DFT results

| formula | symmetry | system | functional | remark | formation energy [eV] |
|---|---|---|---|---|---|
| Mo$_2$W$_4$Ta$_3$ | P$\bar{3}$m1, No. 164 | neutral Ta on the W site (Ta$_{\mathrm{W}}$) (next to 3 Mo, 4 Ta and 1 W), 36-atom cell, chemical potentials of the pure elements | HSE06 | doubtful: it includes the strain energy of another functional's geometry | -0.01 |
| Ca2RhAl3 | R-3m | neutral Rh vacancy, 24-atom cell, from the pure elements | PBEsol | - | 2.37 |
| ZnY$_3$ | P4/mmm, No. 123 | neutral interstitial O atom (O$_{\mathrm{i}}$), supercell of 32 atoms, under yttrium-rich conditions | HSE06 | doubtful: it includes the strain energy of another functional's geometry | -5.85 |
| ZnCu$_5$O$_8$ | F$\bar{4}$3m, No. 216 | neutral Zn on the Cu site (Zn$_{\mathrm{Cu}}$) (4-fold site), 28-atom cell, chemical potentials of the pure elements | PBEsol | - | -1.65 |
| Ti3CrN4 | R-3m | neutral Ti vacancy (site 2 of 2), 32-atom cell, from the pure elements | PBEsol | - | 3.79 |
| InZr$_2$ScN | P4/mmm, No. 123 | neutral missing Sc atom (v$_{\mathrm{Sc}}$), 30-atom cell, chemical potentials of the pure elements | r2SCAN | - | 1.74 |
| La$_8$P$_3$Se$_5$ | R$\bar{3}$m, No. 166 | neutral missing Se atom (v$_{\mathrm{Se}}$) (site 1 of 3), 32-atom cell, chemical potentials of the pure elements | r2SCAN | - | 5.15 |
| Hg$_2$Cd$_4$Se$_3$Te$_3$ | P3m1, No. 156 | neutral Te on the Se site (Te$_{\mathrm{Se}}$) (site 1 of 3), 36-atom cell, chemical potentials of the pure elements | PET-OMat-S (machine-learned potential) | - | 0.22 |
| ordered CaIrGe$_{0.5}$Si$_{0.5}$ | P4mm, No. 99 | neutral Ir on the Ge site (Ir$_{\mathrm{Ge}}$), 24-atom cell, chemical potentials of the pure elements | r2SCAN+rVV10 | - | 1.87 |
| Au$_3$RhIr$_3$La$_8$ | R$\bar{3}$m, No. 166 | neutral missing Ir atom (v$_{\mathrm{Ir}}$), 30-atom cell, chemical potentials of the pure elements | SevenNet-0 (machine-learned potential) | - | 1.33 |
| HfTa3C2As2 | P3m1 | neutral C vacancy (next to 3 Hf and 3 Ta), 32-atom cell, from the pure elements | r2SCAN+SOC | - | 2.85 |
| Zn$_3$Cu$_2$ | Fdd2, No. 43 | neutral missing Zn atom (v$_{\mathrm{Zn}}$) (site 1 of 2), supercell of 30 atoms, under zinc-rich conditions | PBEsol | doubtful | 0.71 |